First-principles data

hexagonal GaN, Rh interstitial, charge +1, spin 1, about C3v symmetry, nucleus: N with 4 Ga at 1.94 to 2.05 Å and 1 Rh at 2.42 Å, 2.42 Å from the atom with the most spin, mean of 3 alike by r2SCAN on HSE06 geometries -> quadrupole coupling eQVzz/h of ¹⁴N -0.57 MHz, net spin on the atom (in its Voronoi cell) 0.095 electrons
wurtzite AlN (P63mc), Ru incorporated on the Al sublattice, charge -1, spin 1, about C3v symmetry, nucleus: N with 4 Al at 1.86 to 1.89 Å, 4.8 Å from the atom with the most spin, mean of 6 alike by r2SCAN on HSE06 geometries (remark: the ground state is unsure) -> quadrupole coupling eQVzz/h of ¹⁴N -0.41 MHz, net spin on the atom (in its Voronoi cell) 0.007 electrons
h-BN, defect pair of Be incorporated on the B sublattice and Be incorporated on the B sublattice, at the measured lattice, charge 0, spin 1, about C1 symmetry, nucleus: N with 2 B at 1.42 to 1.43 Å and 1 Be at 1.60 Å, 2.54 Å from the atom with the most spin by r2SCAN on HSE06 geometries -> quadrupole coupling eQVzz/h of ¹⁴N -1.33 MHz, net spin on the atom (in its Voronoi cell) 0.176 electrons